oP10-iron tetraboride / PET-OMat-S (machine-learned potential) / E_form -0.18 eV atom⁻¹
NaCuAlS3 [Imm2] / DFT (PBE) / E_form -0.46 eV atom⁻¹
GdFe₄Sb₁₂ [Im-3] / PBE+U / E_form -0.17 eV atom⁻¹
AuBe [P2₁3] / DFT-LDA / E_form -0.21 eV atom⁻¹
TaMnAl₁₀ [P312] / DFT (PBE) (remark: doubtful: it includes the strain energy of another functional's geometry) / E_form -0.16 eV atom⁻¹
MgHg2N2 [P-3m1] / PET-OMAD-S (machine-learned potential) / E_form 0.47 eV atom⁻¹
YInAl₂N₄ [P4/mmm] / DFT (PBE) (remark: doubtful: it includes the strain energy of another functional's geometry) / E_form -0.62 eV atom⁻¹
CrPtSe₄ [P-3m1] / DFT-LDA (remark: doubtful: it includes the strain energy of another functional's geometry) / E_form -0.35 eV atom⁻¹
TiV2NbO8 [Pm] / DFT (PBE) / E_form -2.55 eV atom⁻¹
SbBP₂ [P-4m2] / r2SCAN meta-GGA (remark: doubtful: it includes the strain energy of another functional's geometry) / E_form 0.20 eV atom⁻¹
V₂ZrTi₂N₅ [Cm] / r2SCAN meta-GGA (remark: doubtful: it includes the strain energy of another functional's geometry) / E_form -1.60 eV atom⁻¹
CSiO4 [F222] / DFT (PBEsol) / E_form -1.69 eV atom⁻¹
VZrS4 [P2/m] / DFT (PBE) (remark: doubtful: it includes the strain energy of another functional's geometry) / E_form -1.15 eV atom⁻¹
Pb2Cd3S4Se [Imm2] / DFT (PBE) / E_form -0.55 eV atom⁻¹
TaWS₄, 2D sheet / DFT (PBEsol) / E_form -1.00 eV atom⁻¹
Ta₃V₃N₄ [P4mm] / vdW-DF (remark: doubtful: it includes the strain energy of another functional's geometry) / E_form -1.02 eV atom⁻¹
Eu₂HgAl [Fm-3m] / PET-OMat-S (machine-learned potential) / E_form -0.39 eV atom⁻¹
ZrGeSi2O8 [P1] / MACE-MPA-0+D3(BJ) (machine-learned potential) / E_form -2.71 eV atom⁻¹
ordered Ge₀.₂Si₀.₈C [P3m1] / optB88-vdW (remark: doubtful: it includes the strain energy of another functional's geometry) / E_form -0.15 eV atom⁻¹
MnCo₃ [Pmmm] / MACE-MPA-0 (machine-learned potential) / E_form 0.04 eV atom⁻¹
3C-silicon carbide / r²SCAN+rVV10 (remark: doubtful: it includes the strain energy of another functional's geometry) / E_form -0.36 eV atom⁻¹ [measured: formation enthalpy = -62.7 kJ/mol (3C, 298 K)]
La3LuO6 [P3m1] / DFT (PBEsol) / E_form -3.50 eV atom⁻¹
AuTaN₂ [R-3m] / TPSS (remark: doubtful: it includes the strain energy of another functional's geometry) / E_form -0.38 eV atom⁻¹
CuInSe2 [P-4m2] / SevenNet-l3i5 (machine-learned potential) / E_form -0.44 eV atom⁻¹ [measured: CuInSe2 (I-42d): formation enthalpy = -200 kJ/mol]